Computed values

Task: estimate the PBEsol result for a perovskite cell of 8 BaTiO₃ units with 1 of its barium atoms replaced by cadmium (stress-free, space group Amm2, pseudocubic axes a ≤ b ≤ c) (remark: not checked against measurements; functionals give different space groups).
Answer: lattice constant a 3.922 Å, lattice constant b 4.008 Å, lattice constant c 4.008 Å, volume per formula unit 63.00 Å³, mean bond angle at the anions that join octahedra 171.0 degrees and largest deviation of a cell angle from 90° 0.5 degrees